Computed values

compound; symmetry; case; functional; result
Ga₅AlAs₄Sb₂; Pmm2; v_As⁰ (site 2 of 4), 24-atom cell; optPBE-vdW; computed energy of the lowest unoccupied state relative to the highest occupied state 0.000 eV
(110)-oriented TiVCrMn surface; P4mm; 4.1 Å film; DFT (r2SCAN); average distance from each atom to its closest neighbor 2.281 Å